DFT results

FeIr4Ga3 (space group P4/mmm)
functional: r2SCAN
absorptive part of the interband relative permittivity at 0.5 eV: 26
absorptive part of the interband relative permittivity at 0.75 eV: 22
absorptive part of the interband relative permittivity at 1 eV: 22
absorptive part of the interband relative permittivity at 1.25 eV: 23
absorptive part of the interband relative permittivity at 1.5 eV: 22
absorptive part of the interband relative permittivity at 2 eV: 18

rhombohedral Rh2(SO4)3 (space group R-3, No. 148)
functional: HSE06
calculated bandgap: 3.62 eV

orthorhombic SrLaGa3O7 (space group Cmm2, No. 35)
functional: r2SCAN
mean net atomic charge of Sr from Bader analysis: 1.66 e
mean net atomic charge of La from Bader analysis: 2.23 e
mean net atomic charge of Ga from Bader analysis: 1.89 e
mean net atomic charge of O from Bader analysis: -1.37 e

cubic Y3Sb5O12 (space group I-43m, No. 217)
functional: r2SCAN
distance to the convex hull: 0.0 meV per atom
cohesive energy (E_coh): 5.37 eV/atom
theoretical density: 5.65 g/cm³
heat of formation with spin-orbit effects included: -2.405 eV/atom

tetragonal TiTaMn (space group I4mm, No. 107)
functional: r2SCAN
atomic volume: 14.9 Å³ per atom

monoclinic ZnGeN2 (space group P21/c, No. 14)
functional: r2SCAN
electron DOS effective mass: 0.20 m0
effective density of states in the conduction band at 300 K: 2.3e+18 cm^-3
energy separation between the two lowest conduction bands: 2.64 eV
valence-band hole effective mass: 1.7 m0
hole DOS effective mass: 3.6 m0
hole effective density of states (Nv) at 300 K: 1.7e+20 cm^-3

cubic PdSb3 (space group Im-3, No. 204)
functional: r²SCAN+rVV10
real dielectric function ε_1(633 nm): -1.7
Im(ε) at 633 nm: 27

C2H9N4NaO3S (space group P-1)
functional: r²SCAN+rVV10
ratio of bulk modulus to shear modulus: 2.52
compressional wave velocity: 4.51 km/s
shear-wave speed c_s: 2.29 km/s
Debye-averaged speed of sound: 2.57 km/s
Debye temperature (Θ_D): 359 K
κ_min: 1.1 W/m·K